Simulation summary

[r2SCAN] 2D SiSe (monolayer, SnS prototype), energy-minimized from a polar starting model (remark: not checked against measurements; another form is lower than the polar one): VBM energy with the top-side vacuum level set to zero = -5.309 eV, E_CBM − E_vac (top side) = -3.751 eV
[rev-vdW-DF2] loss of one H atom from adsorbed (CH₃)₃CNH₂ to the Mo(110) surface, leaving (CH₃)₃CNH* and H*, at a bromine precoverage of 5.3 atoms per nm², 1.12 nm² surface supercell (remark: the layer rearranges into a higher form than its reference, and a lower one may exist): N-H separation at the saddle point for the dissociating bond = 1.48 Å, ν‡ (magnitude of the imaginary frequency, fixed slab) = 1265 1/cm, transition-state net Bader charge of the adsorbate = -0.34 e, ΔZPE‡ (forward) = -0.24 eV
[ωB97M-V//ωB97X-D3(BJ)] gaseous CoCp(CO)(SMe2), name: carbonyl(cyclopentadienyl)(dimethyl sulfide)cobalt (remark: spin-contaminated): proportion of Co 3d character in the extra electron's orbital at the fragmented anion geometry = 65 %, proportion of Co 4s character in the extra electron's orbital at the fragmented anion geometry = 21 %, proportion of C 2p character in the extra electron's orbital at the fragmented anion geometry = 8 %, RMS radius of the excess-electron orbital in the fragmented anion = 1.4 Å
[HSE06 ΔSCF on r2SCAN geometries] amorphous In-Ga oxide (In:Ga = 1:1), O atom (neighbours Ga at 1.86 Å (which has 4 O), In at 2.19 Å (5 O), In at 2.21 Å (6 O), In at 2.45 Å (6 O); 2.72 Å from the defect) at interstitial H (charge -1; as H on metal; nearest metals In at 1.8 Å, In at 2.1 Å, In at 3.1 Å, Ga at 3.3 Å and Ga at 3.3 Å) (remark: not checked against measurements; a learned potential made the glass; usually not the lowest form at this charge; includes a lasting rearrangement of the glass; without the cell's charged background, about 0.2 eV higher per unit of positive charge): ΔBE(O 1s) relative to the O mean in the defect-free film = -0.04 eV
[RPBE//rev-vdW-DF2] step Ti(CH₃)Cl₃* + H* → TiCl₃* + CH₄* on the C54 TiSi₂(131) surface terminated by Si/Ti (setting a < b < c) (remark: this method puts whole depositions too far uphill): surface reaction energy ΔE, each adsorbate in its own cell = -1.62 eV
[r2SCAN+rVV10] β-Si₃N₄(0001) with NH₂ and NH coverages of 6.0 and 6.0 nm⁻², loss peak (mostly the bend of NH bonded to two Si) in the infrared difference spectrum (after less before, reacting groups only, field normal to the surface, 20 cm-1 line width) of the step N-HfCl3* + N2H4 → N-HfCl2(NHNH2)* + HCl (earlier: HfCl4 binds at N-H and loses Cl as HCl), 1.5 nm² supercell (remark: such values missed their lab check in r2SCAN+rVV10; the product may have lower forms): harmonic vibrational frequency = 1212 1/cm
[LDA] antipolar orthorhombic (Pbca) ZrO2 with Sn on 6.25% of the cation sites, clamped to the polar phase's (001) plane at 0% biaxial strain, in its own lowest orientation, one quasi-random Zr30Sn2O64 cell (remark: not checked against measurements): energy relative to the polar o-phase (Pca2_1) film = -12.1 meV per formula unit
[r2SCAN+rVV10] amorphous InGaZnO4 with 6.9 OH per nm², loss peak (mostly the O-H stretch of hydrogen-bonded OH bonded to Al and In) in the infrared difference spectrum (after less before, reacting groups only, field normal to the surface, 20 cm-1 line width) of the step O-AlCl2* + H2O → O-AlCl(OH)* + HCl (earlier: AlCl3 monomer binds at O-H and loses Cl as HCl), 1.2 nm² cell (remark: not checked against measurements; one small patch, and a learned potential made the glass; noisy force constants; the product may have lower forms): IR intensity loss per cell (equivalent single line of the same peak height) = 210 km/mol